Formula & Symmetry & Functional & Result \\
\hline
Sc6PtZn5 & Cmmm & r²SCAN & unscreened Drude plasma frequency ħω_p 3.44 eV; lowest principal unscreened plasma frequency 2.72 eV; energy of the lowest plasmon mode 13.33 eV; −ε′/ε″ (633 nm) 0.01; solar absorptance of an opaque sample 47 %; visible transmittance T$_{vis}$ at a film thickness of 10 nm 32 % \\
Y$_{4}$TiSi$_{2}$O$_{9}$F$_{6}$ & #63 & r²SCAN & m$_{h}$* along c 6.3 m_0; hole effective mass along [100] 11 m_0; hole effective mass along the b axis 20 m_0 \\
Ta$_{3}$S$_{2}$ & #139 & r2SCAN+rVV10 & mean Ta Bader volume 15.2 Å3; mean S Bader volume 20.4 Å3 \\
Sr$_{3}$GeBr$_{2}$ & #71 & r2SCAN+rVV10 & V/N 33.3 Å^3/atom \\
KPuO$_{3}$Cl & #11 & r²SCAN & electron effective mass 30.00 m_0 \\
VCoPt$_{2}$ & #123 & r²SCAN & imaginary part of the interband dielectric function at 3 eV 19; imaginary part of the interband dielectric function at 5 eV 7.3 \\
α-rubidium oxalate & - & r2SCAN shifted to the HSE06 gap & refractive index at 589 nm for light polarized along b 1.56; refractive index at 589 nm at 35° to the c axis 1.57; 589 nm refractive index along an indicatrix axis inclined at 43° to a 1.59 \\
ULi2KCl6 & C2/c & r2SCAN+U & V$_{zz}$(K) 1.25 ×10²¹ V/m²; η of the EFG at K 0.73; K quadrupolar coupling magnitude 1.83 MHz; highest NQR transition frequency for K 0.992 MHz; V$_{zz}$(Li) 0.024 ×10²¹ V/m²; η of the EFG at Li 0.48 \\